First-principles data

Calculations on the reaction C (adatom) + Si (top layer) → C (top layer) + Si (adatom) (an adatom's exchange into the top layer) on clean Si(001)-2×1, strained by +3.0% in its plane (2.51 nm² cell) with HSE06-D3(BJ)//r2SCAN+rVV10 (remark: not checked against measurements; a bare dimer is flat rather than buckled in some state; on this stretched face a flat dimer may be lower) yield a reaction energy of -0.35 eV and a reaction energy to the product, at the best site found of -0.39 eV.
With RPBE//r2SCAN+rVV10, we obtain for the etch step (*Si)SiF3 + F2(g) → *SiF + SiF4(g) (F2 breaking the last Si-Si back bond; once the site has reacted with 2 F2; Ge in place of one of the site's Si neighbours) on Si(100)-(2×1), with one F on each dimer atom (1.18 nm² cell) (remark: not checked against measurements) an energy of reaction between the separated reactants and the separated products of -7.75 eV.
Calculations on CNC(CH2)NC* → CH2CNC* + CN* on Ru(0001) precovered with 9.8 O atoms/nm² (1.02 nm² cell) with rev-vdW-DF2 (remark: not checked against measurements) yield a reaction energy with each species adsorbed separately of 1.12 eV.
Calculations on the reaction Ni(CH2CHCH2)* → Ni* + CH2CHCH2* on Ni-terminated δ-Ni2Si(100) (axes b < a < c) with rev-vdW-DF2 (remark: this method puts whole depositions too far uphill) yield a reaction energy with each species adsorbed separately of 0.02 eV.
Calculations on the reaction MoCl5 → MoCl4* + Cl* at a full inhibitor layer of butanethiol (bound by BuSH → C4H9S* + ½ H2; 5.6 per nm²) on bare TiN(100) (1.78 nm² cell) with optB88-vdW//r2SCAN+rVV10 (remark: not checked against measurements; other bonds change too; the inhibitors move aside, over an unknown barrier; the reference layer relaxed to a lower form) yield an adsorbed-product state energy with respect to the isolated reactants of 0.03 eV.
With r2SCAN+rVV10//rev-vdW-DF2, we obtain for BC* → B* + C* on Al<sub>3</sub>Ta(110) (Al-terminated) (remark: not checked against measurements) a reaction energy with each species adsorbed separately of 1.71 eV.
With optB88-vdW//rev-vdW-DF2, we obtain for scission of surface-bound Rh(C2H5)Cl2 into surface-bound RhCl2 and C2H5 on Rh(111) (remark: this method puts whole depositions too far uphill) a reaction energy with each species adsorbed separately of -0.06 eV.
Calculations on the reaction Al-O + NH3 → Al-NH2 + H-O of one molecule with one Al-O bond in amorphous Al2O3 (at one 1.82 Å bond picked as typical, with the attacked Al bonded to 5 O, and the leaving O to 3 Al at angles of 118° and 132° to the bond) with PBE0-D3(BJ) on r2SCAN+rVV10 geometries (remark: the same calculation in r2SCAN+rVV10 missed its lab check on reaction energies; a learned potential made the glass; other bonds change too; the search is unsure in glasses with a metal; the attacked bond doesn't fully break) yield an energy of reaction from the separated gas molecule and glass, negative when energetically favored of 1.54 eV.
With rev-vdW-DF2, we obtain for cleavage of iodine from surface-bound SiFI, with SiF and I both staying adsorbed, on Mo<sub>3</sub>Si(110) terminated by silicon (remark: not checked against measurements) a reaction energy with each species adsorbed separately of -0.07 eV.
Calculations on the reaction SiHCH3* → SiCH3* + H* on Ru/Si-terminated CsCl-type RuSi(110) with rev-vdW-DF2 (remark: not checked against measurements) yield a reaction energy with each species adsorbed separately of 0.04 eV.
Calculations on the reaction AcOH → C2H3O2* + H* (by C-H scission; AcOH = acetic acid) on bare C54-phase TiSi<sub>2</sub>(001) (1.57 nm² surface unit cell) with RPBE//r2SCAN+rVV10 (remark: not checked against measurements; other bonds change too; the slab has a lower form) yield an adsorbed-product state energy with respect to the isolated reactants of -0.09 eV.
Calculations on dissociation of adsorbed SiH<sub>2</sub>CH<sub>3</sub> into SiHCH<sub>3</sub>* and H* on Si-terminated t-MoSi<sub>2</sub>(112) (tetragonal) with RPBE//rev-vdW-DF2 (remark: not checked against measurements) yield a reaction energy with each species adsorbed separately of -0.14 eV.